In2NTe (space group R-3m)
functional: DFT-PBE
average volume per atom: 21.0 Å³ per atom